First-principles data

Formula; Case; Functional; Remark; Result
InGaZnO4 (space group R3m) with 6.25% Zr substitution on the Ga sublattice (7.7×10²⁰ cm⁻³); gallium and zinc occupying different crystal layers, neutral dopant superlattice, r2SCAN cell parameters of the undoped host, SOC excluded; LAK on r2SCAN geometries; the same calculation in HSE06 missed its lab check; "theoretical change in the band gap (undoped host with as many electrons in jellium) 0.010 eV; rise of the absorption edge (undoped host with as many electrons in jellium) 0.990 eV; optical effective mass (undoped host with as many electrons in jellium) 0.393 m_e; unscreened plasma energy (undoped host with as many electrons in jellium) 1.64 eV"
Si (Fd-3m) with Bi on 0.781% of the Si sites (3.9×10²⁰ cm⁻³); periodic array of neutral dopants, at the undoped r2SCAN lattice, no spin-orbit coupling; HSE06 on r2SCAN geometries; this method missed its lab check; "theoretical change in the band gap (undoped host with as many electrons in jellium) -0.014 eV; optical effective mass (undoped host with as many electrons in jellium) 0.332 m_e; unscreened plasma energy (undoped host with as many electrons in jellium) 1.27 eV"
c-Ge (Fd-3m) at a substitutional Ga doping level of 2.0×10²⁰ cm⁻³ (atomic fraction 0.463%); neutral dopants arranged periodically, fixed undoped r2SCAN cell, without spin-orbit interaction, Ec evaluated at L; LAK on r2SCAN geometries; the same calculation in HSE06 missed its lab check; "theoretical change in the band gap (undoped host with as many holes in jellium) 0.001 eV; rise of the absorption edge (undoped host with as many holes in jellium) 0.282 eV; optical effective mass (undoped host with as many holes in jellium) 0.268 m_e; unscreened plasma energy (undoped host with as many holes in jellium) 1.02 eV"
WS2 (2H polytype, P63/mmc) containing 7.7×10²⁰ Ta atoms per cm³ on 4.17% of its W lattice sites; layered crystal in bulk form, neutral dopant superlattice, r2SCAN+rVV10 cell parameters of the undoped host, SOC excluded; TASK on r2SCAN+rVV10 geometries; the same calculation in HSE06 missed its lab check; "theoretical change in the band gap (undoped host with as many holes in jellium) 0.005 eV; optical effective mass (undoped host with as many holes in jellium) 0.761 m_e; unscreened plasma energy (undoped host with as many holes in jellium) 1.18 eV"
bulk InP (F-43m) in which 1.56% of the indium sites are occupied by silicon (impurity density 3.1×10²⁰ cm⁻³); without spin-orbit coupling, r2SCAN+rVV10 cell size and shape kept as before doping, periodically spaced neutral dopants; LAK on r2SCAN geometries; the same calculation in HSE06 missed its lab check; theoretical change in the band gap (undoped host with as many electrons in jellium) -0.003 eV